DFT results

clean β-Ga2O3(010) surface, surface Ga atom (bonded to 4 O, and to Cl of the adsorbate; 0.3 Å below the adsorbate-free surface's top heavy atom) beside intact adsorbed MoO2Cl2, adsorption density 0.73 nm⁻² by r2SCAN on r2SCAN+rVV10 geometries (remark: the surface is metastable, as it has a lower form; at best metastable, as a reacted form is lower) => Q_Bader of Ga (ground state) 1.86 e, atoms-in-molecules (AIM) charge on Ga with the core vacancy present and its charge counted 2.21 e